compound & system & functional & remark & molecular E_ads, negative for exothermic adsorption [eV] \\
\hline
amorphous SiO2 surface with an OH density of 4.1 nm⁻² & H2O adsorbed on a full inhibitor layer of butanoic acid (bound by nPrCOOH + OH* → C4H7O2* + H2O; 3.4 per nm²), 1.45 nm² cell & rev-vdW-DF2//r²SCAN+rVV10 & r2SCAN+rVV10 missed its lab check on layers' densities and losses; one patch of a glass that a learned potential made; the slab has a lower form & -0.46 \\
clean W(110) surface & MoOCl4 adsorbed on a full inhibitor layer of butanethiol (bound by BuSH → C4H9S* + ½ H2; 6.1 per nm²), 1.48 nm² cell & r²SCAN+rVV10 & not checked against measurements; the adsorbed precursor is ionized, so this holds only at about one per cell & -1.84 \\
distorted cubic TaN(100), bare & trimethoxy(propyl)silane adsorbed, 1.54 nm² cell & r²SCAN+rVV10 & not checked against measurements; a structure isn't fully relaxed; the ideal slab's distortion is peculiar to this cell & -3.26 \\
Si(100)-(2×1) surface with one NH2 and one H per dimer and all NH2 groups aligned on one side of the row & MoOCl4 adsorbed, 1.18 nm² cell & optB88-vdW//r²SCAN+rVV10 & not checked against measurements; an electron probably moves on adsorption & -1.51 \\